DFT results

## V2Mo2Al3 (R-3m, No. 166), Ta_Mo center, 1 out of 8
HSE results
density of states within about 0.4 eV of the Fermi energy: 0.500 states/eV per atom

## Ta2MoVS8 (Pmm2, No. 25), neutral Va_S center (next to 1 Mo and 2 Ta), 24-atom simulation cell
r2SCAN+D3(BJ) results
density of states within about 0.4 eV of the Fermi energy: 0.313 states/eV per atom
DOS spin polarization near EF: -21.08 %
net μ_spin per cell: 4.896 μ_B
maximum local spin moment: 1.308 μ_B

## K2NiF4-type dicalcium silicate, Er_Ca center, 1 out of 10
GGA-PBEsol results
lattice parameter along the a axis: 3.567 Å
unit cell dimension c: 11.60 Å
⟨dNN⟩ (dopant site, 9-fold coordination): 2.475 Å
change in average atomic volume: 0.231 %

## CsInBr2 (C2/c, No. 15), (001) surface, 10.0 Å slab
HSE results
EA: 1.77 eV

## La4In2O (I4/mmm, No. 139), (100) surface, 12.2 Å slab
HSE results
vacuum work function: 2.67 eV

## MoMnAs (F-43m), (110) surface, 11.9 Å film
r²SCAN results
remark: doubtful
vacuum work function: 4.33 eV

## Ir6Zn5Ge (Cmmm)
GGA-PBEsol results
E_f: -0.19 eV atom⁻¹

## Cu4MoSO10 (Cm, No. 8)
GGA-PBEsol results
calculated electronic band gap: 0.00 eV